DFT results

hexagonal LuIrSn in P-62m, (10-10)-oriented surface, 12.9 Å film by HSE12 => calculated band gap 0.00 eV
monoclinic ordered Sn1.5Si1.5N4 in C2, Ga_Si center (site 2 of 2), 1 in 6 by LDA (remark: doubtful: it includes the strain energy of another functional's geometry) => substitution energy 2.45 eV
YbBr2 in Pnnm, (010) surface, 10.2 Å film by HSE06 (remark: 4f levels left out) => calculated band gap 5.60 eV
La2Pd4Ge3Si in P-4m2, Ag substituting for Pd (site 1 of 3), 1 in 16 by r²SCAN => substitution energy 1.00 eV
tetragonal Sr3Ta2O7 in I4/mmm, Nb_Ta center, 1 in 4 by vdW-DF => density of states within about 0.4 eV of the Fermi level 0.229 states/eV per atom
triclinic KHTe in P1 by PBEsol => lattice constant a 5.547 Å, lattice constant b 5.560 Å
orthorhombic LaNbO4 in Cmc21 by r2SCAN+D3(BJ) => formation energy -3.41 eV/atom
rhombohedral HfSHBr in R3m, isolated sheet, 1 layer by MS1 (remark: doubtful) => electron affinity 4.09 eV